Q: What does transition-state theory on HSE06-D3(BJ)//r²SCAN+rVV10 give for the reaction O-H* + MoCl5 → O-MoCl4* + HCl at a full inhibitor layer of (3-aminopropyl)triethoxysilane (bound by APTES + H* → SiC7H18NO2* + C2H6O; 1.4 per nm²), less one molecule per cell, on amorphous SiO2 film surface with an areal OH density of 4.1/nm² (1.45 nm² surface unit cell, gas-phase pressure of 10 Pa) (remark: not checked against measurements; an unconfirmed saddle; one patch of a glass that a learned potential made; the separated products may be too high; the slab has a lower form; with estimated vibrations)?
A: The common logarithm of the net per-site reaction rate in s⁻¹ at 250 °C, competition from other reactions ignored is 2.9, the common logarithm of the net per-site reaction rate in s⁻¹ at 400 °C, competition from other reactions ignored is 2.7 and the common logarithm of the net per-site reaction rate in s⁻¹ at 550 °C, competition from other reactions ignored is 2.1.

Q: What does transition-state theory on r²SCAN+rVV10 give for the reaction MoCl5 → MoCl4* + Cl* at a full inhibitor layer of N,N-dimethylaniline (bound by PhNMe2 → C8H10N* + ½ H2; 2.0 per nm²), less one molecule per cell, on clean molybdenum (110) surface (1.54 nm² surface unit cell, gas-phase pressure of 10 Pa) (remark: not checked against measurements; an upper limit; other bonds change too; with estimated vibrations)?
A: The common logarithm of the net per-site reaction rate in s⁻¹ at 250 °C, competition from other reactions ignored is 4.1, the common logarithm of the net per-site reaction rate in s⁻¹ at 400 °C, competition from other reactions ignored is 4.1 and the common logarithm of the net per-site reaction rate in s⁻¹ at 550 °C, competition from other reactions ignored is 4.0.

Q: What does transition-state theory on optB88-vdW//r²SCAN+rVV10 give for the reaction [C6H6N]* + Ru(dmbd)(CO)3 → [C6H6N]Ru(dmbd)(CO)2* + CO (Ru(dmbd)(CO)3 = tricarbonyl(2,3-dimethylbutadiene)ruthenium) at a full inhibitor layer of aniline (bound by aniline → C6H6N* + ½ H2; 4.5 per nm²) on bare TiN(100) (1.78 nm² cell, gas at 10 Pa) (remark: not checked against measurements; from a constrained structure, not a true saddle; its electronic state is in doubt; the final products' energy is unknown; with estimated vibrations)?
A: The common logarithm of the net per-site reaction rate in s⁻¹ at 150 °C, competition from other reactions ignored is -54.8, the common logarithm of the net per-site reaction rate in s⁻¹ at 250 °C, competition from other reactions ignored is -45.0 and the common logarithm of the net per-site reaction rate in s⁻¹ at 350 °C, competition from other reactions ignored is -38.3.

Q: What does transition-state theory on r²SCAN+rVV10 give for the reaction MoCl5 → MoCl4* + Cl* at a full inhibitor layer of pyrrole (bound by pyrrole + OH* → C4H4N* + H2O; 2.7 per nm²) on amorphous Al2O3 film surface with an areal OH density of 7.2/nm² (1.11 nm² surface unit cell, gas-phase pressure of 10 Pa) (remark: not checked against measurements; one patch of a glass that a learned potential made; the product can fall back, so it assumes a further step that takes 1 s; the slab has a lower form; with estimated vibrations)?
A: The common logarithm of the net per-site reaction rate in s⁻¹ at 250 °C, competition from other reactions ignored is -8.5, the common logarithm of the net per-site reaction rate in s⁻¹ at 400 °C, competition from other reactions ignored is -9.7 and the common logarithm of the net per-site reaction rate in s⁻¹ at 550 °C, competition from other reactions ignored is -10.4.

Task: estimate the transition-state theory on HSE06-D3(BJ)//r²SCAN+rVV10 result for the reaction N-H* + Mo(NMe2)4 → N-Mo(NMe2)3* + HNMe2 (Mo(NMe2)4 = tetrakis(dimethylamido)molybdenum) at a full inhibitor layer of acetic acid (bound by AcOH + NH2* → C2H3O2* + NH3; 4.3 per nm²) on amorphous Si3N4 with 4.3 NH2 and 4.3 NH per nm² (1.16 nm² cell, gas at 10 Pa) (remark: not checked against measurements; its edge-sharing tetrahedra may be unusually reactive; its electronic state is in doubt; one patch of a glass that a learned potential made; the slab has a lower form; with estimated vibrations).
Answer: common logarithm of the net per-site reaction rate in s⁻¹ at 150 °C, competition from other reactions ignored -20.0, common logarithm of the net per-site reaction rate in s⁻¹ at 250 °C, competition from other reactions ignored -16.7 and common logarithm of the net per-site reaction rate in s⁻¹ at 350 °C, competition from other reactions ignored -14.5

Q: What does transition-state theory on r²SCAN+rVV10 give for the reaction Mo(CO)6 → Mo(CO)5* + CO* at a full inhibitor layer of benzotriazole (bound by benzotriazole → C6H5N3*; 2.0 per nm²), less one molecule per cell, on clean tungsten (110) surface (1.48 nm² surface unit cell, gas-phase pressure of 10 Pa) (remark: not checked against measurements; an upper limit; other bonds change too; with estimated vibrations)?
A: The common logarithm of the net per-site reaction rate in s⁻¹ at 150 °C, competition from other reactions ignored is 4.2, the common logarithm of the net per-site reaction rate in s⁻¹ at 250 °C, competition from other reactions ignored is 4.2 and the common logarithm of the net per-site reaction rate in s⁻¹ at 350 °C, competition from other reactions ignored is 4.1.

Q: What does transition-state theory on rev-vdW-DF2//r²SCAN+rVV10 give for the reaction [C2H3O2]* + Hf(NMe2)4 → NMe2* + [C2H3O2]Hf(NMe2)3* (Hf(NMe2)4 = tetrakis(dimethylamido)hafnium) at a full inhibitor layer of acetic acid (bound by AcOH → C2H3O2* + ½ H2; 6.8 per nm²) on clean cobalt (0001) surface (1.47 nm² surface unit cell, gas-phase pressure of 10 Pa) (remark: not checked against measurements; from a constrained structure, not a true saddle; the final products' energy is unknown; with estimated vibrations)?
A: The common logarithm of the net per-site reaction rate in s⁻¹ at 150 °C, competition from other reactions ignored is -39.0, the common logarithm of the net per-site reaction rate in s⁻¹ at 250 °C, competition from other reactions ignored is -32.6 and the common logarithm of the net per-site reaction rate in s⁻¹ at 350 °C, competition from other reactions ignored is -28.2.

Q: What does transition-state theory on ωB97M-V//r²SCAN+rVV10 give for the reaction SiMe2(NMe2)2 → SiMe2(NMe2)* + NMe2* (SiMe2(NMe2)2 = bis(dimethylamino)dimethylsilane) on hydroxylated monoclinic ZrO2(-111), with 4.5 bridging OH per nm² (1.33 nm² cell, gas at 10 Pa) (remark: r2SCAN+rVV10 missed its lab check on sticking probabilities; a lower path may exist; includes a rearrangement of the surface; the product can fall back, so it assumes a further step that takes 1 s; with estimated vibrations)?
A: The common logarithm of the net per-site reaction rate in s⁻¹ at 150 °C, competition from other reactions ignored is -7.8, the common logarithm of the net per-site reaction rate in s⁻¹ at 250 °C, competition from other reactions ignored is -5.2, the common logarithm of the net per-site reaction rate in s⁻¹ at 350 °C, competition from other reactions ignored is -6.4 and the common logarithm of the net per-site reaction rate in s⁻¹ at 450 °C, competition from other reactions ignored is -7.7.

Q: What does transition-state theory on rev-vdW-DF2//r²SCAN+rVV10 give for the reaction Mo(PhEt)2 → Mo(PhEt)* + PhEt (Mo(PhEt)2 = bis(ethylbenzene)molybdenum) on AlN(0001), with NH2 on three in four of the top Al atoms and NH3 on the rest (1.00 nm² cell, gas at 10 Pa) (remark: this method missed its lab check on sticking probabilities; a lower path may exist; a structure isn't fully relaxed; from a constrained structure, not a true saddle; the polar slab has an unscreened field; with estimated vibrations)?
A: The common logarithm of the net per-site reaction rate in s⁻¹ at 150 °C, competition from other reactions ignored is -12.2, the common logarithm of the net per-site reaction rate in s⁻¹ at 250 °C, competition from other reactions ignored is -10.4, the common logarithm of the net per-site reaction rate in s⁻¹ at 350 °C, competition from other reactions ignored is -9.2 and the common logarithm of the net per-site reaction rate in s⁻¹ at 450 °C, competition from other reactions ignored is -8.3.

Task: estimate the transition-state theory on optB88-vdW//r²SCAN+rVV10 result for the reaction [C5H6O2]H* + AlMe2(OiPr) → [C5H6O2]AlMe(OiPr)* + CH4 (AlMe2(OiPr) = isopropoxodimethylaluminium) at a full inhibitor layer of acetylacetone (enol) (bound by Hacac → C5H7O2* + ½ H2; 2.5 per nm²) on bare Ru(0001) (1.57 nm² cell, gas at 10 Pa) (remark: not checked against measurements; with estimated vibrations).
Answer: common logarithm of the net per-site reaction rate in s⁻¹ at 150 °C, competition from other reactions ignored -2.4, common logarithm of the net per-site reaction rate in s⁻¹ at 250 °C, competition from other reactions ignored -0.4 and common logarithm of the net per-site reaction rate in s⁻¹ at 350 °C, competition from other reactions ignored -0.7

Q: What does transition-state theory on ωB97M-V//r²SCAN+rVV10 give for the reaction O-[C3H9Si]* + Hf(NEtMe)4 → O-Hf(NEtMe)3* + [C3H9Si]NEtMe (Hf(NEtMe)4 = tetrakis(ethylmethylamido)hafnium) at a full inhibitor layer of (dimethylamino)trimethylsilane (bound by SiMe3(NMe2) + H* → SiC3H9* + C2H7N; 2.5 per nm²) on amorphous HfO2 film surface with an areal OH density of 6.7/nm² (1.19 nm² surface unit cell, gas-phase pressure of 10 Pa) (remark: not checked against measurements; one patch of a glass that a learned potential made; with estimated vibrations)?
A: The common logarithm of the net per-site reaction rate in s⁻¹ at 150 °C, competition from other reactions ignored is -28.8, the common logarithm of the net per-site reaction rate in s⁻¹ at 250 °C, competition from other reactions ignored is -24.1 and the common logarithm of the net per-site reaction rate in s⁻¹ at 350 °C, competition from other reactions ignored is -20.9.

Task: estimate the transition-state theory on optB88-vdW//r²SCAN+rVV10 result for the reaction Ru(dmbd)(CO)3 → Ru(dmbd)(CO)2* + CO (Ru(dmbd)(CO)3 = tricarbonyl(2,3-dimethylbutadiene)ruthenium) on amorphous Ta2O5 film surface with an areal OH density of 4.7/nm² (1.27 nm² surface unit cell, gas-phase pressure of 10 Pa) (remark: r2SCAN+rVV10 missed its lab check on sticking probabilities; one patch of a glass that a learned potential made; other bonds change too; the slab has a lower form).
Answer: common logarithm of the net per-site reaction rate in s⁻¹ at 150 °C, competition from other reactions ignored -6.5, common logarithm of the net per-site reaction rate in s⁻¹ at 250 °C, competition from other reactions ignored -5.0, common logarithm of the net per-site reaction rate in s⁻¹ at 350 °C, competition from other reactions ignored -4.4 and common logarithm of the net per-site reaction rate in s⁻¹ at 450 °C, competition from other reactions ignored -3.8